DFT results

1. InGaZnO<sub>4</sub> in the amorphous phase, O atom (neighbours Ga at 1.81 Å (which has 4 O), Zn at 1.93 Å (5 O), Zn at 2.01 Å (3 O); 2.6 Å from the defect) at interstitial H (charge -1; as H on metal; nearest metals Zn at 1.6 Å, Zn at 1.8 Å, Ga at 2.6 Å, Zn at 2.7 Å and In at 3.2 Å): HSE06 on r²SCAN geometries (remark: such values missed their lab check; a learned potential made the glass; usually not the lowest form at this charge) ¹⁷O C_Q 4.79 MHz, asymmetry parameter η of the electric field gradient tensor 0.78